Calculated properties

| compound | space group | case | functional | result |
|---|---|---|---|---|
| wurtzite aluminum nitride | - | substitutional technetium impurity at the aluminum site, charge +2, spin 1, about C3v symmetry, nucleus: N with 4 Al at 1.88 to 1.96 Å, 2.92 Å from the atom with the most spin | DD-PBE0 on HSE06 geometries | isotropic ¹⁴N hyperfine coupling a -0.56 MHz; axial ¹⁴N hyperfine coupling b (A∥ = a + 2b) 0.10 MHz; quadrupole coupling eQVzz/h of ¹⁴N 0.57 MHz; net spin on the atom (in its Voronoi cell) -0.005 electrons |
| wurtzite gallium nitride | - | complex of a substitutional indium impurity at the gallium site and a substitutional lithium impurity at the gallium site, charge -1, spin 1/2, about Cs symmetry, nucleus: N with 2 Ga at 1.88 Å, 1 Li at 1.95 Å and 1 In at 2.08 Å, 3.24 Å from the atom with the most spin | DD-PBE0 on HSE06 geometries | isotropic ¹⁴N hyperfine coupling a 5.07 MHz; axial ¹⁴N hyperfine coupling b (A∥ = a + 2b) 2.90 MHz; quadrupole coupling eQVzz/h of ¹⁴N -1.71 MHz; net spin on the atom (in its Voronoi cell) 0.055 electrons |
| h-BN | P63/mmc | B on N's site next to Si on B's site, at the measured lattice, charge 0, spin 1/2, about Cs symmetry, nucleus: N with 2 B at 1.43 to 1.45 Å and 1 Si at 1.66 Å, 3.01 Å from the atom with the most spin, mean of 2 alike | DFT-HSE06 | isotropic ¹⁴N hyperfine coupling a 0.40 MHz; axial ¹⁴N hyperfine coupling b (A∥ = a + 2b) 0.76 MHz; quadrupole coupling eQVzz/h of ¹⁴N -0.87 MHz; field-gradient asymmetry η 0.58; net spin on the atom (in its Voronoi cell) 0.010 electrons; net p spin on the atom (in its PAW sphere) 0.006 electrons |